First-principles data

* Mn3Si (trimanganese silicide) (No. 221), (2 2 1)-oriented surface: DFT (r2SCAN) work function 4.14 eV
* Sb2S (No. 166): r²SCAN+rVV10 total magnetic moment per atom 0.00 μB per atom
* La2In3N5 (No. 36): DFT (r2SCAN) calculated minimum direct energy gap 1.48 eV
* AuGaHfO3 (No. 148): DFT (r2SCAN) volume 17.2 A^3/atom
* LaMg3N3 (P63/mmc): r²SCAN+rVV10 enthalpy of formation -1.07 eV/atom
* FeGe2 (iron digermanide) (No. 140): OFR2 enthalpy of formation -0.02 eV/atom
* BiSc2O5 (No. 1): the learned potential PET-MAD, at its own relaxed structure and not DFT's volume after relaxation with a machine learning potential 12.90 A^3/atom, E_f (MLIP energies, MLIP-relaxed geometries) -2.755 eV/atom, machine-learned force field energy above the hull of competing phases at MLFF-optimised geometries 79 meV atom⁻¹
* NaCa6Ni3O12 (No. 5): r²SCAN+U volume 11.4 A^3/atom